Simulation summary

r2SCAN run on Mg₅Zn (space group No. 123) finished: E_f = 0.0 eV/atom